crystal	case	method	volume [A^3/atom]
γ-titanium aluminide	+1% uniaxial strain along [001]	HSE06 hybrid DFT	16.1